| formula | symmetry | system | functional | remark | result |
|---|---|---|---|---|---|
| Hf2 S1 | #194 | Re-on-Hf substitution (Re(Hf)), site fraction 1/16 | HSE12s | - | density of states N(E) averaged over approximately EF ± 0.4 eV 0.243 states/eV per atom |
| Pb8Se3Te5 | P2/m | neutral Se interstitial, 32-atom cell, from the pure elements | DFT (LDA) | doubtful: it includes the strain energy of another functional's geometry | ΔEf 0.94 eV |
| N6 Sc5 Zr1 | #12 | - | hybrid DFT (HSE06) | - | density of states N(E) averaged over approximately EF ± 0.4 eV 0.108 states/eV per atom |
| filled Re3B-type V3PN | - | (110) surface, t_film = 11.7 Å | vdW-DF3-opt1 | doubtful: it includes the strain energy of another functional's geometry | E_surf 2.50 J m-2 |
| In1 Y2 Zn1 | - | slab model of the (110) surface, ≈10 Å thick, In → Al substitution at the outermost In sites | DFT (r2SCAN) | - | density of states N(E) averaged over approximately EF ± 0.2 eV 0.960 states/eV per atom |
| Zr2Pd3NiAl2 | P3m1 | (11-20) surface, 6.3 Å film | DFT (r2SCAN) | - | density of states N(E) averaged over approximately EF ± 0.2 eV 0.828 states/eV per atom |
| NiAs-type TiSe | - | Bi-on-Ti substitution (Bi(Ti)), site fraction 1/18 | DFT (r2SCAN) | - | density of states N(E) averaged over approximately EF ± 0.4 eV 0.721 states/eV per atom |
| Fe4 Si2 Zr1 | #136 | (001) surface, t_film = 9.2 Å | hybrid DFT (HSE06) | - | density of states N(E) averaged over approximately EF ± 0.2 eV 0.351 states/eV per atom; spin polarization near the Fermi level -31.65 %; largest atomic spin magnetic moment 3.116 Bohr magnetons |